Computed values

r2SCAN run on RaIrNiSe6 (space group P-6m2) (remark: doubtful: the cell's symmetry or starting geometry may have kept it from a lower structure) finished: cell volume per atom = 26.8 Å³/atom
MACE-MPA-0 (machine-learned potential) run on Ge3Si2C (space group P3m1), at 4 GPa finished: cell volume per atom = 17.6 Å³/atom
r2SCAN run on In₄HgS₃ (space group P2/c, #13) finished: cell volume per atom = 23.8 Å³/atom
r2SCAN run on Cu₂CrSiSe₄ (space group I4̄2m, #121) finished: cell volume per atom = 21.5 Å³/atom